LDA gives BaMgZn in P4/nmm (on the lattice of BaMgAu) (remark: doubtful: the average over energy may be far from the value at the Fermi level itself, and can even change the other way) a DOS within ~0.2 eV of EF of 0.718 states/eV per atom.

GGA-PBEsol gives RbLi2CuS2 in I4/mmm an elastic modulus C44 of -2.61 GPa.

PBEsol+DMFT predicts that V2Pt3Zn in P4/mmm, tetragonal (uniaxially strained by +1.5% along [001], zero transverse strain) has a maximum long-time d-shell magnetic moment in the paramagnetic phase of 0.419 Bohr magnetons, a largest unscreened (instantaneous) d-shell local moment of 1.961 Bohr magnetons and a ratio of the quasiparticle effective mass to the band mass of 1.379.

WC gives CsKCdO2 in C2/m, monoclinic (remark: doubtful: it includes the strain energy of another functional's geometry) a ΔHf of -1.2 eV/atom.

HSE06 gives Pd2AuZn3 in P4/mmm a mean atomic volume of 15 Å³/atom.

SCAN gives Cu2STe in P-4m2, tetragonal (ε_biax = +0.8% in the (100) plane) a DOS within ~0.2 eV of EF of 0.593 states/eV per atom and a mean Fermi speed of 4.840 10⁵ m/s.

r²SCAN gives MgHgS2 in Cm, monoclinic an isotropic shear modulus μ (Hill approximation) of 21.82 GPa, an isotropic Young's modulus in the Voigt–Reuss–Hill (VRH) scheme of 57.59 GPa, a Poisson's ratio (Voigt–Reuss–Hill average) of 0.320, a longitudinal sound velocity vl (polycrystalline) of 3.901 km/s and a transverse elastic wave velocity in the polycrystal of 2.008 km/s.

GGA-PBEsol gives Mg2Cd4S3Se3 in P3m1, trigonal (P = 3 GPa) (remark: doubtful) a direction-averaged optical dielectric constant of 5.934 and an orientationally averaged refractive index in the long-wavelength limit of 2.436.

r²SCAN gives Mg4SnSe2Te3 in R3m, rhombohedral (ε_biax = +1% in the (0001) plane) a mean atomic volume of 26 Å³/atom.

PET-OMat-S (machine-learned potential) predicts that Nb2Pt3 in I4/mmm has an isotropic shear modulus μ (Hill approximation) of 99.58 GPa, an isotropic Young's modulus in the Voigt–Reuss–Hill (VRH) scheme of 258.9 GPa, an elastic modulus C11 of 395.6 GPa, an elastic modulus C12 of 79.71 GPa, an elastic modulus C13 of 157.9 GPa and an elastic modulus C33 of 361.7 GPa.

PET-MAD-S 1.6 (machine-learned potential) gives K2Ag4BiAs in Pmm2, orthorhombic an incompressibility of 21 GPa.

SCAN+rVV10 predicts that Ag4SiGeSe6 in Cm, monoclinic (remark: doubtful: it includes the strain energy of another functional's geometry) has a ΔHf of -0.2 eV/atom.

GGA-PBEsol gives AuPd2Sn in I-4m2, tetragonal (using the AuAg2Sn cell parameters) a DOS within ~0.2 eV of EF of 0.554 states/eV per atom, a mean Fermi speed of 6.794 10⁵ m/s, a polarization-averaged intraband plasma energy of 6.348 eV, an in-plane Drude plasma frequency of 6.273 eV, a c-axis Drude plasma frequency of 6.496 eV and an orientation-averaged ρλ product of 9.030 10⁻¹⁶ Ω m².

GGA-PBEsol predicts that RbMg4P2As in P4/mmm, tetragonal has an effective mass of electrons of 0.36 m₀.

r²SCAN predicts that Cu2CdPbSTe3 in Cm, monoclinic (using the Cu2CdGeSTe3 cell parameters) has an average nearest-neighbor distance ⟨dNN⟩ of 2.413 Å and a mean bond length between the Pb site and its 4 nearest neighbours of 2.766 Å.

r²SCAN gives Ca3InO in Pm-3m (at 6 GPa) a unit cell dimension a of 4.715 Å, a mass density of 3.978 g/cm3, an average nearest-neighbor distance ⟨dNN⟩ of 2.553 Å, a distance from indium to the closest atom in its first coordination shell of 3.334 Å, a largest In–ligand distance in the first coordination shell of 3.334 Å and a relative volume change of -8.840 %.